With r2SCAN, we obtain for Y5Pt2In4 (Pbam) a calculated band gap with spin-orbit coupling of 0.00 eV.